Simulation summary

| Compound | Method | Result |
|---|---|---|
| TiN (100) on a MnGa (001) substrate | r2SCAN+rVV10 | work of interfacial separation 2.08 J/m²; smallest cross-interface atomic separation 1.97 angstrom |
| AlInP₂ (112) [zincblende (110)] on a CuGaS₂ (101) substrate, lattice match 2 | r2SCAN+rVV10 | work of interfacial separation 1.04 J/m²; smallest cross-interface atomic separation 2.18 angstrom; interfacial dipole energy -0.103 eV |